- tetragonal TlAuCs2I6 (P4/mmm): PBEsol density of states within about 0.2 eV of the Fermi level 0.316 states/eV per atom
- cubic GaLi (Fd-3m): PBEsol density of states within about 0.2 eV of the Fermi level 0.175 states/eV per atom, mean Fermi velocity 5.129 10⁵ m/s
- tetragonal CoPtRuMn (P4mm), lattice fixed to that of MnFePtCo: LDA density of states within about 0.2 eV of the Fermi level 1.420 states/eV per atom, mean Fermi velocity 2.024 10⁵ m/s, spin polarisation near the Fermi level -12.74 %, largest spin moment on one atom 3.053 μB
- PtNi3Al4 (R3), -1% uniaxial strain along [0001]: PBEsol (remark: doubtful) density of states within about 0.2 eV of the Fermi level 0.256 states/eV per atom
- orthorhombic Ga3InP3Sb (Pmm2), uniaxial [100] strain of +2.4%: optB88-vdW density of states within about 0.2 eV of the Fermi level 0.012 states/eV per atom, energy relative to the unstrained cell 3.936 meV/atom, uniaxial stress, positive in tension 2.089 GPa
- rhombohedral CoPtSi4 (R-3m): SCAN density of states within about 0.2 eV of the Fermi level 0.186 states/eV per atom
- cubic NbWSrTlO6 (F-43m): r2SCAN density of states within about 0.2 eV of the Fermi level 0.246 states/eV per atom
- hexagonal Hf2P (P-62m), ε_biax = -1.5% in the (0001) plane: PBE density of states within about 0.2 eV of the Fermi level 0.571 states/eV per atom
- tetragonal TaBiPb2O6 (P4/mmm): PBE density of states within about 0.2 eV of the Fermi level 0.141 states/eV per atom
- hexagonal Pd2Si (P6_3/mmc), under 6 GPa: SCAN density of states within about 0.2 eV of the Fermi level 0.411 states/eV per atom
- orthorhombic Zr4CN3 (Cmmm), uniaxial [001] strain of +1%: SCAN density of states within about 0.2 eV of the Fermi level 0.278 states/eV per atom
- rutile VO2 (P4_2/mnm): LDA density of states within about 0.2 eV of the Fermi level 0.587 states/eV per atom, spin polarisation near the Fermi level 70.81 %, largest spin moment on one atom 0.922 μB
- orthorhombic Mo2WTaP4 (Pmm2), +1.6% biaxial strain parallel to (001), zero out-of-plane strain: revPBE+SOC density of states within about 0.2 eV of the Fermi level 0.394 states/eV per atom
- orthorhombic W2Ti (Fmmm): PW91 density of states within about 0.2 eV of the Fermi level 0.982 states/eV per atom, mean Fermi velocity 4.674 10⁵ m/s
- Ca2NbPbO6 (P4/mmm): PBEsol density of states within about 0.2 eV of the Fermi level 0.090 states/eV per atom
- monoclinic SnSi3C2Ge2 (Pm), ε_biax = -0.8% in the (010) plane: r2SCAN density of states within about 0.2 eV of the Fermi level 0.031 states/eV per atom, energy relative to the unstrained cell 1.981 meV/atom, mean in-plane stress, positive in tension -2.350 GPa
- cubic EuS (Fm-3m): LDA (remark: doubtful) density of states within about 0.2 eV of the Fermi level 0.836 states/eV per atom, spin polarisation near the Fermi level 80.94 %
- SnReS2Se2, sheet: LDA+SOC density of states within about 0.2 eV of the Fermi level 0.380 states/eV per atom
- hexagonal Ga6AgIr (P-6m2): optB88-vdW density of states within about 0.2 eV of the Fermi level 0.390 states/eV per atom
- AuCuSn8 (C222), -1% uniaxial strain along [100]: optB88-vdW (remark: doubtful) density of states within about 0.2 eV of the Fermi level 0.499 states/eV per atom
- orthorhombic Al3CuCo2W2 (Pmmm), ε_biax = -0.75% in the (100) plane: vdW-DF-cx density of states within about 0.2 eV of the Fermi level 0.756 states/eV per atom
- orthorhombic ordered AlTe0.5S0.5 (Fmmm), under 3 GPa: r2SCAN density of states within about 0.2 eV of the Fermi level 0.111 states/eV per atom
- WMo (Cmmm), -1.5% biaxial strain in the (001) plane: PBE density of states within about 0.2 eV of the Fermi level 0.541 states/eV per atom, mean Fermi velocity 7.741 10⁵ m/s, mean in-plane stress, positive in tension -7.847 GPa
- hcp Tc (P6_3/mmc), uniaxial [1-100] strain of +2.4%: vdW-DF-cx density of states within about 0.2 eV of the Fermi level 1.031 states/eV per atom, mean Fermi velocity 4.948 10⁵ m/s, uniaxial stress, positive in tension 8.750 GPa
- rhombohedral Ag2Au5 (R-3m), +1.5% biaxial strain parallel to (0001), zero out-of-plane strain: PBEsol density of states within about 0.2 eV of the Fermi level 0.296 states/eV per atom
- monoclinic CrFeSiGe (P2_1): LDA density of states within about 0.2 eV of the Fermi level 0.830 states/eV per atom, spin polarisation near the Fermi level -24.65 %, largest spin moment on one atom 0.861 μB
- TiNiZn2 (Fm-3m): PW91 density of states within about 0.2 eV of the Fermi level 0.507 states/eV per atom, mean Fermi velocity 2.888 10⁵ m/s
- rhombohedral ordered Hf0.6Zr0.4N (R-3m): revPBE density of states within about 0.2 eV of the Fermi level 0.332 states/eV per atom
- orthorhombic WNbGeSi3 (Amm2), ε_biax = +3.6% in the (100) plane: rSCAN density of states within about 0.2 eV of the Fermi level 0.267 states/eV per atom
- tetragonal Al2Co4NbTi (P-4m2), ε_biax = +0.5% in the (001) plane: PBE (remark: doubtful: the average over energy may be far from the value at the Fermi level itself, and can even change the other way) density of states within about 0.2 eV of the Fermi level 0.916 states/eV per atom
- cubic InCa3 (Fm-3m), ε_biax = +1.5% in the (111) plane: PBEsol density of states within about 0.2 eV of the Fermi level 0.686 states/eV per atom, mean Fermi velocity 4.206 10⁵ m/s, energy relative to the unstrained cell 2.984 meV/atom, mean in-plane stress, positive in tension 0.972 GPa
- hexagonal ZnSiN2 (P-6m2), under 6 GPa: r2SCAN+D3(BJ) density of states within about 0.2 eV of the Fermi level 0.242 states/eV per atom, mean Fermi velocity 5.399 10⁵ m/s